First-principles data

With r²SCAN, we obtain for Ni2Pd2Pt (space group R-3m) a calculated energy band gap of 0.00 eV.

With DD-RSH-CAM with spin-orbit coupling, we obtain for LaBiAl2O6 (space group Cmc21) a calculated DD-RSH-CAM Eg(min. direct) − Eg(fundamental) of 0.06 eV.